First-principles data

r²SCAN+rVV10 predicts that the reaction O-H* + Hf(NMe2)4 → O-Hf(NMe2)3* + HNMe2 (with further changes of bonds; Hf(NMe2)4 = tetrakis(dimethylamido)hafnium) on a-Si$_2$N$_2$O with NH$_2$, OH and NH surface densities of 1.7, 3.4 and 3.4 nm⁻² (slab cell with a surface area of 1.18 nm²) (remark: this method missed its lab check on barriers; its edge-sharing tetrahedra may be unusually reactive; one patch of a glass that a learned potential made; the slab has a lower form) has a TS energy relative to separated reactants of -1.49 eV and a largest local barrier along the path, from an on-path minimum of 0.23 eV.
r²SCAN-D4//ωB97X-D3(BJ) gives the gas-phase diatomic GeH dissociating to Ge + H (remark: not checked against measurements; an atom's spin-orbit lowering may be too small) a dissociation energy at 0 K of 2.81 eV.
r²SCAN on HSE06 geometries predicts that the vacancy-vacancy pair (Va$_{Ga}$–Va$_{N}$) in GaN (charge -1, spin 1/2, about C1 symmetry, nucleus: Ga with 4 N at 1.92 to 1.96 Å, 1.92 Å from the atom with the most spin, the lower in isotropic coupling's size of 2 such) has a ⁶⁹Ga quadrupolar coupling constant C$_Q$ of 13.5 MHz and a net unpaired spin inside the atomic Voronoi polyhedron of -0.007 electrons.
LAK on r²SCAN geometries predicts that an In atom (neighbours O at 2.12, 2.16, 2.16 and 2.22 Å; H at 1.79 Å; nearest metal In at 3.23 Å; 1.79 Å from the defect) at an O vacancy holding one H (charge -1; as H on metal; the missing O was bonded to 2 In, 1 Ga and 1 Zn; nearest metals Ga at 2.1 Å, In at 2.1 Å, Zn at 2.4 Å, In at 2.5 Å and In at 3.6 Å) in amorphous In-Ga-Zn oxide (In:Ga:Zn = 3:2:1) (remark: such values missed their lab check, which had only other elements; a learned potential made the glass; metals trap two of the electrons, and in HSE06 such forms are almost never as stable as charge +1; includes a lasting rearrangement of the glass) has a QCC C_Q for In-115 of 367 MHz and a quadrupole asymmetry parameter η of 0.53.
RPBE predicts that a 3-atom Ru cluster on the bare RuO$_2$(110) surface (without surface reaction) (remark: the same calculation in r2SCAN+rVV10 missed its lab check; rests on an intact structure that is metastable against reacting with the surface; the slab's magnetism may be an artefact; the heaped form may be barely stable, or a saddle) has an energy of the heaped or upright form less the flat-lying form of 0.68 eV.
r²SCAN+rVV10 predicts that Al$_{0.75}$Sc$_{0.25}$N (wurtzite), Y content 8.33% of cation sites (Al$_{32}$Sc$_{12}$Y$_4$N$_{48}$ SQS (one configuration), (0001) film strained biaxially by +1%, homogeneous +P to -P or reverse switching through the layered hexagonal structure) has a spontaneous polarization P$_s$ (half the switched charge along c) of 102.3 μC cm⁻², a mean anion displacement relative to the cations of 0.993 Å and an effective anion charge averaged over the switching path of -3.05 e.
r²SCAN+rVV10 gives the ligand transfer O* + SiF4 → O-SiF3* + F*, which hands F to a top Al atom (originally bonded to 3 O) on bare amorphous Al2O3 (1.11 nm² cell) (remark: one patch of a glass that a learned potential made; the saddle may be that of another motion) a ZPE(TS) − ZPE(adsorbed state) of -0.01 eV and a ΔZPE‡ (separated reactants → TS) of 0.03 eV.
CCSD(T)//ωB97X-D3(BJ) gives the exchange reaction NbF$_5$(g) + SiH(CH$_3$)$_3$(g) → NbHF$_4$(g) + SiF(CH$_3$)$_3$(g) (remark: not checked against measurements) a reaction enthalpy ΔH$_r$ (298 K) of 5.0 kJ/mol.